{"formula": "cubic GaP", "case": "(110)-oriented surface, 3.9 Å thick film", "xc": "DFT (PBE)", "average nearest-neighbor distance ⟨dNN⟩ [Å]": 2.305, "separation of the film's two opposite outermost atomic planes [Å]": 2.343, "minimum interatomic distance [Å]": 2.305}